Q: What does r²SCAN give for the (110) surface of MgScZnIn (space group F-43m) (21.6 Å film) (remark: doubtful)?
A: The density of states within about 0.2 eV of the Fermi level is 0.374 states/eV per atom.

Task: estimate the HSE result for the (110) surface plane of Ni7Zn3 intermetallic (space group C2/m, monoclinic) (10.3 Å thick film).
Answer: density of states within about 0.2 eV of the Fermi level 0.219 states/eV per atom, spin polarisation near the Fermi level -3.39 % and largest spin moment on one atom 0.967 μB